Simulation summary

Within dielectric-dependent PBE0, Mg0.5P0.5O1.07N0.46/GaN (remark: a learned potential made the glass) is found to have a computed Eg,ins of 6.729 eV.
Within dielectric-dependent PBE0, Be0.8Si0.2O1.2/1L-WS2 (remark: a learned potential made the glass; this method failed its lab check) is found to have a computed Eg,ins of 8.354 eV.
Ga2Hf2O7/InGaAs2 was studied in dielectric-dependent PBE0 (remark: a learned potential made the glass; this method failed its lab check), where its computed Eg,ins equals 5.597 eV.
Within dielectric-dependent PBE0, AlN0.27O1.09/Si (remark: a learned potential made the glass; this method failed its lab check) is found to have a computed Eg,ins of 5.922 eV.
Mg0.6Ti0.4O1.4/4H-SiC was studied in dielectric-dependent PBE0 (remark: a learned potential made the glass), where its computed Eg,ins equals 5.851 eV.
Ca2Nb2O7/4H-SiC was studied in dielectric-dependent PBE0 (remark: a learned potential made the glass), where its computed Eg,ins equals 6.002 eV.
Within dielectric-dependent PBE0, AlTaO4/InGaSb2 (remark: a learned potential made the glass; this method failed its lab check) is found to have a computed Eg,ins of 6.361 eV.
Within dielectric-dependent PBE0, Y0.6Zr0.4O1.7/Si (remark: a learned potential made the glass; this method failed its lab check) is found to have a computed Eg,ins of 5.831 eV.